Simulation summary

Crystal & Symmetry & System & Theory & Remark & Result & lab value \\
\hline
cobalt vanadium sulfide CoVS$_3$ & P2$_1$/m, #11 & - & r2SCAN+rVV10 & - & average volume per atom 15 Å^3/atom & - \\
SrBeAsH & P4/nmm & - & revM06 & - & theoretical largest spacing between adjacent energy levels near the Fermi level 3.056 eV; theoretical energy separation between the highest filled and lowest empty states 3.056 eV & - \\
nickel aluminum oxide Ni$_2$AlO$_4$ & I4$_1$/amd, #141 & neutral nickel vacancy, cell size N$_{atoms}$ = 28 & HISS & - & total spin magnetic moment of the cell 8 μ_B; maximum site-projected spin moment 1.755 μ_B & - \\
V2Pt3Pd & Cmmm & (100) surface, 7.7 Å film & BEEF-vdW & - & E$_{vac}$ − E$_F$ 5.1 eV & - \\
calcium palladium indium germanide Ca$_3$PdIn$_3$Ge$_2$ & P31m, #157 & neutral germanium vacancy, 27-atom supercell, referenced to the pure elements & HSE06 & doubtful: it includes the strain energy of another functional's geometry & defect formation energy 1.1 eV & - \\
Bi$_3$Te$_2$S & P$\bar{3}$m1, #164 & tungsten-for-bismuth substitution (next to 3 S), with 4.17% tungsten & revM11 & doubtful: the moment doesn't fit the electron count, so bands are partly filled on this k-mesh & theoretical largest spacing between adjacent energy levels near the Fermi level 0.221 eV; theoretical energy separation between the highest filled and lowest empty states 0.000 eV; total spin magnetic moment of the cell 1.5 μ_B; maximum site-projected spin moment 1.667 μ_B & - \\
Ti-Ir-Ga compound TiIr$_2$Ga & I4/mmm, #139 & (100)-oriented surface, slab thickness = 6.1 Å & PBEsol & - & theoretical band gap 0.0 eV & - \\
Li$_2$ZnSiS$_4$(100) & I$\bar{4}$, #82 & slab thickness = 8.3 Å & HSE06 & - & ionization potential (IP) 6.9 eV & - \\
cation-ordered rock-salt Li$_3$NbO$_4$ & - & zinc-for-lithium substitution, 1/12 substitution & r2SCAN & - & total spin magnetic moment of the cell 1 μ_B; maximum site-projected spin moment 0.331 μ_B & - \\
AgPS & Pnma, #62 & selenium-for-sulfur substitution, 1/8 substitution & r2SCAN & - & lattice parameter a 12.04 angstrom; cell length b 3.551 angstrom; unit-cell edge length c 5.899 angstrom; average distance from the dopant site to its nearest neighbor 2.232 angstrom; relative variation of the volume per atom 1.073 % & - \\
Cd$_3$HgSe$_2$Te$_2$ & Pm, #6 & chlorine-for-selenium substitution (next to 3 Cd and 1 Hg), 1/8 substitution & PBEsol+D3(BJ) & doubtful: it includes the strain energy of another functional's geometry & energy of substitution 0.1 eV & - \\
Co-Ni compound Co$_3$Ni$_5$ & Cmmm, #65 & iron-for-nickel substitution (site 3 of 3), 1/20 substitution & PBEsol & - & DOS within ~0.4 eV of E$_F$ 1.210 states/eV per atom; spin polarization near the Fermi level -67.55 %; total spin magnetic moment of the cell 34.92 μ_B; maximum site-projected spin moment 2.568 μ_B & - \\
Y$_2$VPO$_8$ & I$\bar{4}$m2, #119 & germanium-for-phosphorus substitution, 1/4 substitution & r2SCAN & - & theoretical largest spacing between adjacent energy levels near the Fermi level 3.411 eV; theoretical energy separation between the highest filled and lowest empty states 0.093 eV & - \\
Au2Ag12In5 & C2/m & (100) surface, 13.1 Å film & PBEsol & - & average nearest-neighbour interatomic distance 2.801 angstrom; film thickness t from the outermost nuclear positions 12.81 angstrom; min. internuclear distance 2.691 angstrom & - \\
YScCu2 & P4/mmm & (110) surface, 7.0 Å film & LDA & - & DOS within ~0.2 eV of E$_F$ 0.920 states/eV per atom & - \\
Sc2Au2Zn3 & - & (100) film, about 9 Å thick (on the ordered crystal's own axes), with Cu for the outermost Au & PBEsol & - & average nearest-neighbour interatomic distance 2.543 angstrom; thickness excluding van der Waals radii 6.473 angstrom; nearest-neighbour distance from a substitution site to the rest of the slab 2.476 angstrom & - \\
Ti5GaSb2 & I4/mcm & - & r2SCAN-L & - & theoretical band gap 0.0 eV & - \\
Au-Zn-Al compound Au$_2$Zn$_2$Al & Cmc2$_1$, #36 & - & PET-OMat-S (machine-learned potential) & - & frequency of the lowest Γ-point optical mode (negative values denote imaginary frequencies) 31.32 cm^-1 & - \\
Cu3Si & P63/mmc & (0001) surface, 8.1 Å film & r2SCAN & - & average nearest-neighbour interatomic distance 2.498 angstrom; film thickness t from the outermost nuclear positions 6.192 angstrom; min. internuclear distance 2.475 angstrom & - \\
In$_{16}$P$_2$CAs$_{13}$ & Amm2, #38 & - & vdW-DF3-opt2 & - & theoretical energy separation between the highest filled and lowest empty states 0.000 eV & - \\
hafnium zirconium nitride Hf$_5$ZrN$_6$ & Cm, #8 & neutral nitrogen vacancy (site 4 of 6), 36-atom supercell, referenced to the pure elements & PBEsol & - & defect formation energy 3.6 eV & - \\
Sc-Pt-Al compound ScPt$_3$Al$_2$ & P6$_3$/mmc, #194 & - & PET-MAD-S 1.6 (machine-learned potential) & - & average volume per atom 16 Å^3/atom & - \\
AgCuNiSn & R-3m & - & r2SCAN & - & DOS within ~0.4 eV of E$_F$ 0.406 states/eV per atom & - \\
Mg$_2$La$_3$Pt$_2$AuIn(010) & Amm2, #38 & slab thickness = 13.2 Å & AM05 & - & E$_{vac}$ − E$_F$ 1.9 eV & - \\
cattierite (CoS$_2$) & - & - & r2SCAN & - & lattice parameter a 5.523 angstrom; calculated density 4.850 g/cm^3; average nearest-neighbour interatomic distance 2.166 angstrom; average distance from S to its 4 nearest neighbors 2.263 angstrom & a = 5.535 Å, density 4.82 g/cm³ (cattierite, from X-ray cell) \\
alpha-BaCu$_2$Se$_2$(001) & - & slab thickness = 16.0 Å & HSE12s & - & CBM depth below vacuum 1.9 eV & - \\
lithium cadmium germanide Li$_2$CdGe & Fm$\bar{3}$m, #225 & neutral germanium vacancy, cell size N$_{atoms}$ = 32 & optB88-vdW & doubtful & DOS within ~0.4 eV of E$_F$ 0.299 states/eV per atom & - \\
V-Fe-Ga compound V$_4$Fe$_5$Ga & P4/mmm, #123 & - & PET-OMat-S (machine-learned potential) & - & enthalpy of formation -0.2 eV per atom & - \\
Pd-Cu compound Pd$_3$Cu$_2$ & P4/mmm, #123 & (110)-oriented surface, slab thickness = 7.7 Å & optB88-vdW & doubtful & DOS within ~0.2 eV of E$_F$ 1.033 states/eV per atom & - \\
Fe-Cu-Al compound FeCu$_2$Al$_4$ & I4/mmm, #139 & (101)-oriented surface, slab thickness = 3.8 Å & WC & - & E$_{vac}$ − E$_F$ 4.3 eV & - \\
AlB2-type BaGa2 & P6/mmm & neutral Ba vacancy, 24-atom cell & r2SCAN+SOC & - & DOS within ~0.4 eV of E$_F$ 0.567 states/eV per atom & - \\
Ca4Al5NiO13 & P-42c & middle pair & PBEsol & - & total spin magnetic moment of the cell 6 μ_B; maximum site-projected spin moment 1.829 μ_B & - \\